Computed values

When an InRh$_5$Sc$_4$(110) slab (#123) (film thickness 9.1 Å) is calculated with r²SCAN, the work function is 4.14 eV.